Interstitial Ni in ZB gallium monoarsenide (in the q = 0 charge state) was studied in r²SCAN (remark: such values missed their lab check; one k-point can split like atoms by about 0.3 eV), where its initial-state As 3d core-level binding-energy shift relative to the perfect crystal, averaged over 3 atoms 2.4 Å from the defect center equals 0.01 eV, its As 3d binding energy shift relative to defect-free bulk in the initial-state approximation (single atom 3.6 Å from the defect centre) equals 0.01 eV, its initial-state As 3d core-level binding-energy shift relative to the perfect crystal, averaged over 3 atoms 3.8 Å from the defect center equals -0.02 eV and its As 3d binding energy shift relative to defect-free bulk in the initial-state approximation (single atom 4.6 Å from the defect centre) equals 0.04 eV.